First-principles data

## Al$_{5}$PSb$_{2}$As$_{2}$ (P1, no. 1)
r2SCAN meta-GGA results
computed widest gap in the density of states around E$_{F}$: 1.146 eV
computed gap between the highest occupied and lowest unoccupied levels: 1.146 eV